Simulation summary

Calculations on a vanadium dopant on an In site in bixbyite In2O3 (q = +1, S = 1/2, 6-fold coordinated In site with a mean O–In distance of 2.19 Å, approximate C2 symmetry) with hybrid DFT (HSE06) yield a summed spin population Σρ(In) of 0.02 electrons, a summed spin population Σρ(O) of -0.02 electrons and a summed spin population Σρ(V) of 1.00 electrons.
Calculations on the vacancy–S complex (v_{In}–S_{P}) in cubic InP (F-43m) (charge state 0, S = 1, approximately Cs symmetry) with hybrid DFT (HSE06) (remark: the ground state is unsure) yield a summed spin population Σρ(In) of 0.07 electrons, a summed spin population Σρ(P) of 1.92 electrons and a summed spin population Σρ(S) of 0.01 electrons.